Computed values

## ZnAl2O4(110) [Fd-3m] on a Si3Ge(112) [P-4m2] [diamond structure (110)] substrate
r²SCAN+rVV10 with HSE06 band edges results
VBM of ZnAl2O4 relative to Si3Ge: -3.72 eV
CBM of ZnAl2O4 relative to Si3Ge: 1.49 eV

## SiO2(10-10) [P3_221] on a CaF2(110) [Fm-3m] substrate
r²SCAN+rVV10 with HSE06 band edges results
VBM of SiO2 relative to CaF2: 2.23 eV
CBM of SiO2 relative to CaF2: 0.606 eV

## Mg3Sb2(0001) [P-3m1] on a GaAs(110) [F-43m] substrate
r²SCAN+rVV10 with HSE06 band edges results
VBM of Mg3Sb2 relative to GaAs: 0.351 eV
CBM of Mg3Sb2 relative to GaAs: -0.438 eV

## BaTiO3(010) [Amm2] on a Si3Ge(112) [P-4m2] [diamond structure (110)] substrate
r²SCAN+rVV10 with HSE06 band edges results
VBM of BaTiO3 relative to Si3Ge: -3.27 eV
CBM of BaTiO3 relative to Si3Ge: -0.577 eV

## TiS3(001) [P2_1/m] on a CaO2(001) [I4/mmm] substrate
r²SCAN+rVV10 with HSE06 band edges results
VBM of TiS3 relative to CaO2: 0.845 eV
CBM of TiS3 relative to CaO2: -3.18 eV

## AuBr(001) [P4_2/ncm] on a GaSb(110) [F-43m] substrate
r²SCAN+rVV10 with HSE06 band edges results
VBM of AuBr relative to GaSb: -1.38 eV
CBM of AuBr relative to GaSb: 0.512 eV

## LiAlSi(110) [F-43m] on a MoSe2(0001) [P6_3/mmc] substrate
r²SCAN+rVV10 with HSE06 band edges results
VBM of LiAlSi relative to MoSe2: 1.08 eV
CBM of LiAlSi relative to MoSe2: 0.145 eV

## KNdS2(0001) [R-3m] on a WSe2(0001) [P6_3/mmc] substrate
r²SCAN+rVV10 with HSE06 band edges results
remark: 4f levels left out
VBM of KNdS2 relative to WSe2: 0.705 eV
CBM of KNdS2 relative to WSe2: 2.36 eV